DFT results

monoclinic zirconia, defect pair of a gallium substitutional on zirconium and a scandium substitutional on zirconium (Ga_Zr–Sc_Zr), charge -1, spin 1/2, about C1 symmetry, nucleus: Zr with 7 O at 2.05 to 2.27 Å, 3.68 Å from the atom with the most spin | DD-PBE0 on HSE06 geometries (remark: this charge is never the stable one; the isotropic part lacks core polarization) | axial hyperfine parameter b of ⁹¹Zr (defined by A∥ = a + 2b) -0.13 MHz